Computed values

crystal, symmetry, case, method, remark, result
InBPSb, P2221, -, optPBE-vdW, doubtful: it relaxed to a cell whose proportions differ from the given one's by over 8%; without LO-TO splitting, maximum zone-center phonon frequency (no LO-TO splitting) 714 cm^-1
CoPt5, P4/mmm, -, DFT-PBEsol, doubtful, MAE (positive for easy axis) 0.143 meV atom⁻¹; K_MCA (> 0 for an easy axis) 1.596 MJ/m³
CdI2-type vanadium ditelluride, -, (0001) plane strained biaxially by +3%, rev-vdW-DF2, -, lattice strain perpendicular to the (0001) planes -3.065 %
AgMn2GaSe4, I-42m, on the lattice of AgZn2GaSe4, DFT-HSE06, -, calculated band gap 1.67 eV